formula	symmetry	functional	result
SrAl6	P4/mmm	PET-OMat-S (machine-learned potential)	energy of formation -0.1 eV per atom
Cs2Cd2PBi	P4mm	LDA	volume 31 Å³ per atom